Formula & Symmetry & System & Method & Remark & Principal ¹³C hyperfine coupling constant of smallest magnitude [MHz] & ¹³C hyperfine principal value A_2 (intermediate in magnitude) [MHz] & A(¹³C) principal value (largest in magnitude) [MHz] & Core spin-polarisation contribution to the ¹³C Fermi contact term [MHz] \\
\hline
C & Fd-3m & Pd on C's site, charge -1, spin 3/2, about Td symmetry, nucleus: C with 3 C at 1.49 Å and 1 Pd at 1.87 Å, 1.87 Å from the atom with the most spin, mean of 4 alike & HSE06 & - & 0.47 & 0.47 & 39.9 & -16.4 \\
4H-SiC & - & Be_Si-Mg_Si associate, 4H polytype, charge -1, spin 1/2, on the hexagonal site of Si and the hexagonal site of Si, about C1 symmetry, nucleus: C with 3 Si at 1.85 to 1.87 Å and 1 Mg at 2.17 Å, with the most spin & HSE06 & may be spin-contaminated & -2.70 & -3.44 & 145 & -57.1 \\